According to HSE06, BaTm2NiO5 (Pnma) (remark: 4f levels left out) has a computed band gap of 3.40 eV.
According to r²SCAN, cubic PdSc2Ge (#225) has a states at the Fermi level of 0.53 per eV per atom.
At the r²SCAN level, monoclinic RuCoP4 (#10) shows a quadrupole coupling size (Ru) of 191 MHz and a highest NQR line (Ru) of 51.4 MHz.
According to r²SCAN, orthorhombic Sn4CuNiCa2 (#38) has a resistivity times mean free path along worst axis of 31.0 ×10⁻¹⁶ Ω m².
According to r2SCAN+rVV10, monoclinic AgRbSe3 (#15) has a nearest neighbours (Se–Se) of 2.41 Å, a nearest neighbours (Ag–Se) of 2.50 Å and a nearest neighbours (Rb–Se) of 3.44 Å.
At the HSE06 level, Ca3Al2Sn3 (Pnma) shows a computed band gap of 0.00 eV.
At the HSE06 level, hexagonal Co6SrO11 (#194) shows a sizes of the largest moments within atomic spheres (Co) of 2.39 μB.
At the r²SCAN level, tetragonal Rh6MnW (#123) shows a resistivity times mean free path along worst axis of 10.3 ×10⁻¹⁶ Ω m² and a spin polarisation of current of 4 %.
According to r²SCAN, Ca3Tl5 (Cmcm) has a mean Bader charge (Ca) of 1.36 e and a mean Bader charge (Tl) of -0.82 e.
At the HSE06 level, orthorhombic CaKRb2Cl5 (#71) shows a computed least direct gap of 5.75 eV and a computed band gap with spin-orbit coupling of 5.72 eV.
At the r²SCAN level, orthorhombic In4RhCa (#51) shows a field gradient Vzz (Ca) of -2.25 ×10²¹ V/m², a field gradient's asymmetry (Ca) of 0.69, a quadrupole coupling size (Ca) of 2.22 MHz and a highest NQR line (Ca) of 0.452 MHz.
At the r²SCAN level, monoclinic RhGe2 (#12) shows an elastic constant (C11) of 282 GPa, an elastic constant (C12) of 110 GPa, an elastic constant (C13) of 79.7 GPa, an elastic constant (C22) of 170 GPa, an elastic constant (C23) of 106 GPa and an elastic constant (C33) of 230 GPa.
At the r²SCAN level, orthorhombic PuRh3O6 (#65) shows a computed band gap of 0.00 eV.
At the r2SCAN+rVV10 level, monoclinic NpCu2K2Se4 (#12) shows a mean electron mass of 7.90 electron masses.
At the r2SCAN+rVV10 level, monoclinic C8H7NO3S (#11) shows an energy of formation of -0.27 eV per atom.
According to r²SCAN, monoclinic Sn2MgSr2 (#12) has a states at the Fermi level per eV per atom of its element (Sr 4d) of 0.11, a states at the Fermi level per eV per atom of its element (Sn 5s) of 0.014 and a states at the Fermi level per eV per atom of its element (Sn 5p) of 0.079.
According to r²SCAN, trigonal Co2Fe7 (#164) has a computed band gap of 0.00 eV.
At the r2SCAN+rVV10 level, cubic ordered ZnTe0.25Se0.75 (#215) shows an electrons per atom (filled shells, Zn 3d) of 10, a band centre from the valence band top (filled shells, Zn 3d) of -6.62 eV, an electrons per atom (filled shells, Te 5s) of 1.9, a band centre from the valence band top (filled shells, Te 5s) of -11.00 eV, an electrons per atom (filled shells, Te 5p) of 5.1 and a band centre from the valence band top (filled shells, Te 5p) of -2.16 eV.
At the r²SCAN level, orthorhombic Ni2Fe (#63) shows a nearest neighbours (Fe–Ni) of 2.44 Å.
At the r²SCAN level, tetragonal KGe (#142) shows a distance to the next valence band of 0.18 eV.
According to r²SCAN, Y4AuGaO (Cmcm) has an interband ε2 (0.5 eV) of 12, an interband ε2 (0.75 eV) of 26, an interband ε2 (1 eV) of 33, an interband ε2 (1.25 eV) of 31, an interband ε2 (1.5 eV) of 27 and an interband ε2 (2 eV) of 19.
At the r²SCAN level, tetragonal ordered Sr0.5Ca0.5Pd (#123) shows a resistivity times mean free path along worst axis of 28.2 ×10⁻¹⁶ Ω m².
According to HSE06, HgAu2S2 (C2/m) has a computed least direct gap of 2.40 eV, a computed band gap with spin-orbit coupling of 1.96 eV and a computed least direct gap with spin-orbit coupling of 2.26 eV.
According to HSE06, monoclinic PtBa2Ge (#11) has a computed band gap of 0.00 eV.